Calculated properties

compound & symmetry & case & method & remark & result & experiment \\
\hline
Hf2N4NbTi & R3m, No. 160 & (11-20) slab, 6.2 Å thin film & r2SCAN+D3(BJ) & - & electron work function 3.32 eV & - \\
GeLaRh & C2/m, No. 12 & (010) slab, 8.8 Å thin film & DFT (PBEsol) & - & average DOS within approximately ±0.2 eV of the Fermi level 0.758 states/eV per atom & - \\
FeCo3Ga2 & P4/mmm & (101) surface, 5.4 Å film & PBEsol+SOC & doubtful: it includes the strain energy of another functional's geometry & surface energy σ 2.60 J m-2 & - \\
Ni3Pt & I4/mmm, No. 139 & (100) slab, 3.6 Å thin film & DFT (PBEsol) & - & magnetic moment 0.67 μB per atom & - \\
pyrite-type MgTe2 & Pa-3 & (110) surface, 5.0 Å film & revTPSS & - & CBM depth below vacuum 3.89 eV & - \\
GeRhTa & Pnma, No. 62 & - & PET-MAD-S 1.6 (machine-learned potential) & - & E_form -0.59 eV/atom & - \\
cubic cesium manganese chloride & - & neutral O interstitial (O_i), 30-atom supercell & DFT (LDA) & - & total spin magnetic moment of the cell 0.000 Bohr magnetons; max. atomic spin moment ms 4.651 Bohr magnetons & - \\
ordered AlAs0.2Sb0.8 & Imm2, No. 44 & (100) slab, 4.3 Å thin film & DFT (PBEsol) & - & CBM depth below vacuum 3.82 eV & - \\
YPd6Bi & P4/mmm & - & PET-OMAD-S (machine-learned potential) & - & cell volume per atom 16.7 Å3/atom & - \\
Pb3O4 & Pbam & Te substituting for Pb (site 1 of 2), 8.33% Te & DFT (PBEsol) & - & theoretical widest DOS gap near the Fermi level EF 0.730 eV; theoretical electronic gap between occupied and empty levels 0.730 eV & Pb3O4 (P42/mbc): band gap = 2.1 eV (n-type) \\
ordered Ba0.5Ca0.5Au & Fm-3m, No. 225 & (110) slab, 8.0 Å thin film & MS0 & - & electron work function 2.48 eV & - \\
ilmenite nickel titanate & - & substitutional Mn on the Ti site (Mn_Ti), x_Mn = 25% & N12 & not the ground state & total spin magnetic moment of the cell 11 Bohr magnetons; max. atomic spin moment ms 2.686 Bohr magnetons & - \\
Co3FePd4Pt & Cm, No. 8 & - & DFT (PBEsol) & - & magnetic moment 1.16 μB per atom & - \\
ordered TaPtSi0.75Ge0.25 & Cm, No. 8 & - & DFT (r2SCAN) & - & E_form -0.50 eV/atom & - \\
Zr4CuGa & I422 & neutral Cu-on-Zr antisite, 24-atom cell & HSE12s & - & average DOS within approximately ±0.4 eV of the Fermi level 0.768 states/eV per atom & - \\
CuTe2Ti6 & P-62m, No. 189 & - & PET-MAD-S 1.6 (machine-learned potential) & - & cell volume per atom 17.6 Å3/atom & - \\
InSn4Sr & Immm, No. 71 & - & PET-OMAD-S (machine-learned potential) & without LO-TO splitting & ω_max(Γ) 135 cm^-1 & - \\
HfO8Ti2W & Cmmm, No. 65 & neutral antisite Hf on the Ti sublattice (Hf_Ti), 24-atom supercell & PBEsol+U & - & average DOS within approximately ±0.4 eV of the Fermi level 0.468 states/eV per atom & - \\
ZrTi2Nb2N5 & I4mm & (110) surface, 8.7 Å film & DFT (PBEsol) & - & average DOS within approximately ±0.2 eV of the Fermi level 0.423 states/eV per atom & - \\
Cs2Hg3S8Sn2 & P-1, No. 2 & - & MACE-MPA-0 (machine-learned potential) & doubtful: it relaxed to a cell whose proportions differ from the given one's by over 8% & Hill shear modulus 4.99 GPa; Young's modulus E in the Hill approximation 12.82 GPa; isotropic Poisson ratio (VRH) 0.284; polycrystalline longitudinal sound velocity 1.919 km/s; aggregate shear-wave velocity VS 1.054 km/s; Debye temperature derived from elastic moduli 108.5 K & - \\
MoTa5 & P-3m1, No. 164 & (10-10) slab, 4.0 Å thin film & hybrid DFT (HSE06) & - & electron work function 4.04 eV & - \\
Al3AuLa3Si2 & P31m, No. 157 & - & vdW-DF-C09 & - & average DOS within approximately ±0.4 eV of the Fermi level 0.469 states/eV per atom & - \\
CoO6RuSr2 & C2/m, No. 12 & neutral Co vacancy (V_Co), 40 atoms per supercell, pure elements as reference & DFT (r2SCAN) & - & E_form 4.58 eV & - \\
CuPt3Sc2Si4 & P-4m2, No. 115 & - & DFT (LDA) & - & average DOS within approximately ±0.4 eV of the Fermi level 0.455 states/eV per atom & - \\